First-principles data

monoclinic Cu₃PS₄ (copper(I) tetrathiophosphate) (No. 7) by PBE+D3 (remark: doubtful: it includes the strain energy of another functional's geometry) -> formation energy per atom -0.22 eV per atom
orthorhombic CdZnSnO₄ (No. 74), -4.5% uniaxial strain along [100] by GLLB-SC -> theoretical minimum direct energy gap 2.105 eV